First-principles data

| Crystal | Space group | Theory | Elastic constant (C11) [GPa] | Elastic constant (C12) [GPa] | Elastic constant (C44) [GPa] |
|---|---|---|---|---|---|
| PtFe₄Mo | F4̄3m, no. 216 | DFT-r2SCAN | 287 | 147 | 127 |